Calculated properties

crystal	symmetry	case	method	remark	overall reaction energy per atom removed [eV]
α-AlF3(01-12), six-coordinated site	-	reaction Al* + 3 F* + 2 C2H6(g) → Al vacancy + AlF(C2H5)2(g) + 2 HF(g) at a top Al atom (originally bonded to 6 F), 1.92 nm² cell	r²SCAN+rVV10	this method missed its lab check on which materials etch	9.77
fluorinated monoclinic ZrO2(-111), with 18.0 F per nm²	-	reaction Zr* + 4 F* + 2 PMe3(g) → Zr vacancy + ZrF4(PMe3)2(g) at a top Zr atom (originally bonded to 6 F; already out on the surface, 6.4 Å from its lattice site), in a rebuilt form of the surface, 1.33 nm² cell	rev-vdW-DF2//r²SCAN+rVV10	not checked against measurements; the surface has many rebuilt forms, and lower ones may exist; the surface is metastable, as it has a lower form	0.60
periodic bulk crystal of LaCl3	P63/m	etch reaction LaCl3(s) + 2 Htfac(g) → LaCl(tfac)2(g) + 2 HCl(g) (tfac = trifluoroacetylacetonate)	RPBE//r²SCAN+rVV10	only r2SCAN+rVV10 has a lab check's verdict	0.96
fivefold site of GaF3(01-12)	-	reaction Ga* + 3 F* + 3 CH3SH(g) → Ga vacancy + Ga(SCH3)3(g) + 3 HF(g) at a top Ga atom (originally bonded to 5 F), 2.01 nm² cell	HSE06-D3(BJ)//r²SCAN+rVV10	r2SCAN+rVV10 missed its lab check on which materials etch	3.53
periodic bulk crystal of SnF4	I4/mmm	etch reaction SnF4(s) + 2 NMe3(g) → SnF4(NMe3)2(g)	ωB97M-V//r²SCAN+rVV10	only r2SCAN+rVV10 has a lab check's verdict	-0.97